Formula; System; Theory; Remark; Lowest principal elastic dipole moment at charge +1 and EF = Ev (positive sign: defect expands the lattice) [eV]; Elastic dipole tensor, middle principal component, q = +1, EF at VBM, positive if the defect expands the lattice [eV]; Elastic dipole tensor, max. principal value (q = +1, EF at VBM, > 0 for expansion) [eV]
wurtzite aluminum nitride; pair made of Be incorporated on the Al sublattice and Ge incorporated on the Al sublattice, most stable configuration of each charge state; HSE06 hybrid DFT; not checked against measurements; -7.0; -6.4; 6.2